Calculated properties

## reaction Ir(MeCp)(cod)* → Ir(cyclo[CCH2CH2CHCHCH2CH2CH])(MeCp)* + H* on Ir(111) precovered with 5.6 CO per nm², 1.61 nm² cell, cod: 1,5-cyclooctadiene
harmonic transition-state theory on optB88-vdW//rev-vdW-DF2 results
remark: the same calculation in rev-vdW-DF2 missed its lab check on clean surfaces' barriers; may be too fast, as any rise to the separated fragments isn't counted
log10 of the rate constant of the forward reaction in s⁻¹ at 200 °C: 7.2
log10 of the rate constant of the forward reaction in s⁻¹ at 300 °C: 8.3
log10 of the rate constant of the forward reaction in s⁻¹ at 400 °C: 9.0

## amorphous oxide with a metal composition of In:Ga:Zn = 1:3:2, O atom (bonded to 1 Ga and 2 Zn; to 2 Ga and 1 Zn without the defect; 2.74 Å from the defect) at an O vacancy holding one H (charge +1; as H on metal; the missing O was bonded to 1 Ga and 3 Zn; nearest metals Zn at 1.9 Å, Zn at 1.9 Å, Ga at 2.4 Å, Zn at 3.0 Å and Ga at 3.4 Å)
r2SCAN results
remark: such values missed their lab check; a learned potential made the glass
¹⁷O C_Q: 4.45 MHz
electric-field-gradient (EFG) asymmetry η: 0.11

## amorphous-phase As₂Se₃, reaction As-Se + HF → As-F + H-Se of one molecule with one As-Se bond, attack on As bonded to 3 Se, cleaving one typical 2.41 Å bond to Se that bridges 2 As at 94°
PBE0-D3(BJ) on r2SCAN+rVV10 geometries results
remark: not checked against measurements; a learned potential made the glass
relative energy ΔE of the reactant complex (free gas + empty glass = 0): -0.36 eV

## hexafluoroacetylacetone (enol) adsorbed on hydroxylated monoclinic HfO2(001), with 7.6 bridging OH per nm², coverage 0.95 per nm², intact
HSE06-D3//r2SCAN+rVV10 results
remark: not checked against measurements; at best metastable, as a reacted form is lower in r2SCAN+rVV10
E_slab+ads − E_slab − E_ads,free: -1.07 eV

## fluorinated m-HfO₂(1̄11) with 18.3 F/nm², reaction Hf* + 4 F* + 2 Zn(C2H5)2(g) → Hf vacancy + HfF2(C2H5)2(g) + 2 ZnF(C2H5)(g) at a top Hf atom (originally bonded to 6 F; already out on the surface, 6.3 Å from its lattice site), for a reconstructed variant of the surface, lateral cell area 1.31 nm²
r2SCAN+rVV10 results
remark: this method missed its lab check on which materials etch; the surface has many rebuilt forms, and lower ones may exist; the surface is metastable, as it has a lower form
total reaction energy per atom removed: 4.81 eV

## amorphous-phase WO₃, one He atom
transition-state theory on r2SCAN on r2SCAN+rVV10 geometries results
remark: not checked against measurements; a learned potential made the glass; its cells are open ones, with large voids; may be far too high, as there is hardly a barrier; uncertain by an order of magnitude or more; a real film may be far more permeable; in some cells the top is approximate, as no saddle converged, or the barrier is only a lower bound for its path, or a lower path may be missing
log₁₀[P/(mol m⁻¹ s⁻¹ Pa⁻¹)] for the dilute gas at 25 °C, 3-cell median: -12.0
log₁₀[P/(mol m⁻¹ s⁻¹ Pa⁻¹)] for the dilute gas at 200 °C, 3-cell median: -11.9
log₁₀[P/(mol m⁻¹ s⁻¹ Pa⁻¹)] for the dilute gas at 400 °C, 3-cell median: -11.8

## amorphous SiO2 with 4.1 OH per nm², band of the O-H stretch of hydrogen-bonded OH bonded to Si (the higher in wavenumber of 2 such; one mode per cell) at the reacting site after the step O-H* + Si(nPr)(OMe)3 → O-Si(OMe)3* + C3H8, 1.5 nm² cell
PBEsol results
remark: one small patch, and a learned potential made the glass; the product may have lower forms
mean internuclear distance r of the bonds taking part in the stretch: 1.001 angstrom

## a bilayer of boron phosphide on MoSSe (Se-Mo-S from the bottom) midway between AbA Bc and AbA Ca stacking, sites lettered from the bottom, anions in capitals, strained to a common lattice
HSE06-D3(BJ) on r2SCAN+rVV10 geometries results
remark: not checked against measurements
electrostatic potential of the top vacuum region relative to the bottom one: -628.7 mV

## amorphous Ga-Zn mixed oxide with a molar Ga-to-Zn ratio of 1:1, O atom (bonded to 2 Ga and 1 Zn; 2.68 Å from the defect) at an O vacancy (charge 0; the missing O was bonded to 3 Ga; nearest metals Ga at 1.5 Å, Ga at 1.9 Å, Ga at 2.1 Å, Zn at 3.2 Å and Zn at 3.6 Å)
r2SCAN results
remark: not checked against measurements; a learned potential made the glass; includes a lasting rearrangement of the glass; with the core hole its sign may differ
initial-state O 1s binding energy relative to the average for oxygen in the defect-free film: 0.35 eV
initial-state O 1s core-level binding energy shift relative to the same atom in the defect-free structure: 0.17 eV

## AlN, Mg-vacancy pair (Mg(Al)–V(Al)), charge -1, spin 3/2, about Cs symmetry, nucleus: N with 3 Al at 1.84 Å, 3.23 Å from the atom with the most spin
r2SCAN on HSE06 geometries results
¹⁴N nuclear quadrupole coupling constant: 2.26 MHz
N↑ − N↓ in the atom's Voronoi cell: 0.381 electrons

## Sn substituting for Al at the Σ3 (111)[1-10] symmetric tilt grain boundary in CsCl-type RuAl, 1.62 solute atoms per nm²
r2SCAN results
remark: not checked against measurements
lowest segregation energy relative to the same kind of site in bulk RuAl (negative if bound): -0.29 eV

## amorphous-phase GeS₂, one CO2 molecule, at the saddle point of the hop through one cell's limiting aperture, centered 1.87 Å from the closest atom of the undeformed glass, nearest contact O–S 2.87 Å
r2SCAN+rVV10 results
remark: a learned potential made the glass
highest harmonic frequency from the guest-only partial Hessian: 2370 cm-1
2nd highest harmonic frequency of the guest (host atoms fixed): 1330 cm-1
3rd highest harmonic frequency of the guest (host atoms fixed): 580 cm-1
4th highest harmonic frequency of the guest (host atoms fixed): 550 cm-1
5th highest harmonic frequency of the guest (host atoms fixed): 190 cm-1
6th highest harmonic frequency of the guest (host atoms fixed): 170 cm-1

## RuO₄ on the bare aluminum (111) surface, non-dissociative adsorption, θ = 0.91 nm⁻²
vdW-DF2 results
remark: the same calculation in r2SCAN+rVV10 missed its lab check; the slab relaxes otherwise than in r2SCAN+rVV10; at best metastable, as a reacted form is lower in r2SCAN+rVV10
E_slab+ads − E_slab − E_ads,free: -5.39 eV

## reaction Rh(EtCp)(cod)* → Rh(cyclo[C(CHCH3)CHCHCHCH])(cod)* + H* on Rh(111) precovered with 10.2 H per nm², 1.57 nm² cell, cod: 1,5-cyclooctadiene
harmonic transition-state theory on rev-vdW-DF2 results
remark: this method missed its lab check on clean surfaces' barriers; any barrier to entering the layer is left out; may be too fast, as any rise to the separated fragments isn't counted
log10(reaction probability per collision from the gas) at 300 °C, site blocking by the layer ignored: 0.0

## Si₂H₆ on the fluorinated β-Ga₂O₃(010) surface carrying 2.9 terminal and 8.7 bridging F atoms per nm², non-dissociative adsorption, θ = 0.73 nm⁻²
ωB97M-V//r2SCAN+rVV10 results
remark: not checked against measurements; the surface is metastable, as it has a lower form; at best metastable, as a reacted form is lower in r2SCAN+rVV10
E_slab+ads − E_slab − E_ads,free: -0.88 eV

## hydroxylated h-La₂O₃(0001) with 10.0 OH/nm², reaction O-H* + O-La(iPrCp)2* → (O)2La(iPrCp)* + iPrCpH (later ligand exchange; following O-H* + La(iPrCp)3 → O-La(iPrCp)2* + iPrCpH; the grafted La is bonded to one O and two OH of the surface), in-plane supercell area 1.20 nm²
r2SCAN+rVV10 results
remark: not checked against measurements
reaction energy to the separated products: 1.87 eV
best-site reaction energy, products separated: 1.81 eV
ΔE_rxn (adsorbed products, before desorption): 0.81 eV
desorption energy of the gas-phase product: 1.06 eV

## individual Mn adatom at the Pd(111) B-step with triangular microfacets
PBEsol results
remark: the same calculation in r2SCAN+rVV10 missed its lab check on metal adatoms; the program warned about an electronic state
adatom binding energy at the foot of the step, relative to the free atom (negative if bound): -4.806 eV

## zinc-blende CdTe in F-43m, Mo on Cd's site, net spin 3 μB at charge +1 and 4 μB at charge 0
DD-r2SCAN results
ΔQ (+1/0): 6.09 amu^½ Å
max. atomic displacement, +1/0: 0.23 angstrom

## rutile GeO₂ in P4₂/mnm, Ge-site Ru, overall spin moment 2 μB when the defect charge is 0, 1 μB when it is -1
HSE06 results
ΔQ (0/-1): 0.80 amu^½ Å
max. atomic displacement, 0/-1: 0.05 angstrom

## gaseous SnCl2(C2H4), name: dichloro(ethylene)tin
G0W0@ωB97X-D3(BJ)//ωB97X-D3(BJ) results
remark: not checked against measurements
negative of the energy of occupied level 14 relative to vacuum, counted from the highest, degenerate levels grouped: 25.5 eV

## Ru(0001), with a quarter layer of O in hcp hollows (2×2), recoil ejection of Ru from the surface, Ru launched straight out along the surface normal, 9×Ru-Ru bonds, 1.23 Å under the highest atom, A = 1.01 nm², T = 0 K
PBEsol on r2SCAN geometries results
remark: the same calculation in r2SCAN missed its lab check on differences between elements' cohesive energies
unrelaxed removal energy of neutral Ru (all atoms fixed): 9.14 eV

## 1L Al₂S₂Se (α-In₂Se₃ prototype, bottom→top S-Al-Se-Al-S), homogeneous switching at fixed cell
r2SCAN+rVV10 results
remark: not checked against measurements
switching barrier: 80.29 meV per 5-atom cell

## SiC in P6₃mc, Si PKA, 4H polytype, one of its inequivalent sites, bonded to 4 C, 192-atom supercell, 0 K, PKA direction about 3° from [112̄0] and 37° from pointing at a bonded neighbour, trajectory 0.2 Å off the Si atom 3.1 Å ahead, a single simulation with 56.3 eV given to the recoil
PBEsol on r2SCAN geometries results
remark: not checked against measurements
excess potential energy ΔE_pot over the pristine lattice at the trajectory's highest-energy snapshot: 41.40 eV

## O dangling bond (one Si back-bond) near the a-SiO₂/1L-MoS₂ interface, distance from interface 1 into the amorphous SiO₂: 0.5 Å
TASK results
remark: one site in one model; a metastable level in HSE06; includes a wider rearrangement of the stack; the same calculation in HSE06 missed its lab check
Et − EV (+1/0, ML MoS₂): 0.62 eV
Et − EV (0/-1, ML MoS₂): 0.30 eV

## β-Si3N4(0001) with 6.0 NH2 and 6.0 NH per nm², band of the rock of CH3 bonded to N (the lower in wavenumber of 2 such; 2 modes per cell) at the reacting site before the step N-Hf(NH2)(NEtMe)2* + NH3 → N-Hf(NH2)2(NEtMe)* + HNEtMe (earlier: Hf(NEtMe)4 binds at N-H and loses NEtMe as HNEtMe, then NH3 replaces the grafted group's NEtMe with NH2, releasing HNEtMe), 1.5 nm² cell
r2SCAN+rVV10 results
remark: such values missed their lab check in r2SCAN+rVV10
lowest harmonic frequency in the band: 1112 cm-1
harmonic wave number of the uppermost mode in the band: 1120 cm-1

## the reaction Co(s) + Al(CH3)3(g) → CoAl(s) + 3/4 C(s) + 9/4 CH4(g)
RPBE//rev-vdW-DF2 results
remark: this method missed its lab check, putting depositions too far uphill
ΔEel for the reaction: -2.26 eV
ΔG_rxn (200 °C, each gas at 1 bar): -2.55 eV
ΔG_rxn (300 °C, each gas at 1 bar): -2.61 eV
ΔG_rxn (400 °C, each gas at 1 bar): -2.67 eV

## InGaZnO₄ with an amorphous structure, O atom (neighbours Ga at 1.94 Å (which has 5 O), Zn at 2.14 Å (5 O), In at 2.17 Å (5 O), In at 2.49 Å (3 O); 3.24 Å from the defect) at an O vacancy with one H 2.7 Å away (charge 0; as H on metal; the missing O was bonded to 1 In, 1 Ga and 1 Zn; the metals nearest to the vacant site are In at 2.0 Å, Zn at 2.1 Å, Zn at 2.3 Å, Zn at 3.1 Å and In at 3.2 Å)
HSE06 on r2SCAN geometries results
remark: a learned potential made the glass; the structure isn't a minimum in HSE06; it may ionize in a larger cell; this form is never the stable one in HSE06
s-orbital spin population in the atom's PAW sphere: 0.005 electrons
p contribution to the atom's net spin in its projector augmented-wave (PAW) sphere: 0.032 electrons

## N-adsorbed Si(100) (θ = 3.4 N/nm², clean starting surface: p(2×2), buckled dimers), removal of one surface atom as Si(g), 1.18 nm² slab cell
RPBE//r2SCAN+rVV10 results
remark: not checked against measurements; a rebuilt layer, which a real surface needn't reach; an upper bound
lowest removal energy found among the sites, with any ligands supplied by the surface: 4.93 eV

## bare TiN (100) substrate, surface Ti atom (bonded to 5 N, and to Cl of the adsorbate; 0.1 Å below the adsorbate-free surface's top heavy atom) beside the adsorbed product of the step AlMe2Cl → AlMeCl* + Me*, surface concentration Γ = 0.86 nm⁻²
PBEsol ΔSCF on r2SCAN+rVV10 geometries results
remark: its lab check passed, but had no case like this; the program warned about the relaxation's electronic state; its calibration, in a metal, may not carry over; the product may have lower forms
Ti 2p3/2 core-level binding energy relative to EF (calibrated against one experimental peak): 454.87 eV

## amorphous In-Ga-Zn oxide (In:Ga:Zn = 1:3:6), O atom (neighbours Ga at 1.78 Å (which has 4 O), Zn at 1.89 Å (4 O), Zn at 1.94 Å (4 O); H at 2.30 Å; 2.3 Å from the defect) at interstitial H (charge -1; as H on metal; nearest metals Zn at 1.6 Å, Zn at 1.8 Å, Zn at 2.6 Å, Ga at 2.9 Å and Ga at 3.4 Å)
r2SCAN ΔSCF results
remark: not checked against measurements; a learned potential made the glass; usually not the lowest form at this charge; includes a lasting rearrangement of the glass; without the cell's charged background, about 0.2 eV higher per unit of positive charge
ΔEB(O 1s) with respect to the pristine-film O average: -0.57 eV

## Mo(110), with half a layer of O in threefold hollows (2×1), one impact of a neutral 25 eV Xe atom, incident along the normal, on a line that passes 0.97 Å from Mo 0.1 Å below the top and 1.70 Å from Mo at the top, slab at 0 K, depths below the host's highest atom, negative above it
r2SCAN molecular dynamics results
remark: one trajectory, not a mean
depth of the impinging particle after 1.3 fs of simulation time: -4.39 angstrom
depth of the impinging particle after 11.6 fs of simulation time: -3.77 angstrom
depth of the impinging particle after 22.3 fs of simulation time: -3.12 angstrom
depth of the impinging particle after 33.1 fs of simulation time: -2.47 angstrom
depth of the impinging particle after 44.3 fs of simulation time: -1.82 angstrom
depth of the impinging particle after 52.2 fs of simulation time: -1.45 angstrom

## a Ge dangling bond (backed by three Ge) near the interface of GeO2 on Ge(111), 0.9 Å into the Ge from interface 2, total charge 0, reaction: Ge• + H2 → Ge-H + H
r2SCAN + transition-state theory with a kT/h prefactor results
remark: one path at one site in one model; the released atom ends up bonded, not free; not checked against measurements
order of magnitude, log10(k/s⁻¹), of the forward rate with zero-point vibrational energy correction at 125 °C: -2.8
order of magnitude, log10(k/s⁻¹), of the forward rate with zero-point vibrational energy correction at 400 °C: 3.8
log10 kr (s⁻¹, ZPE-corrected, T = 125 °C): 5.6
log10 kr (s⁻¹, ZPE-corrected, T = 400 °C): 8.8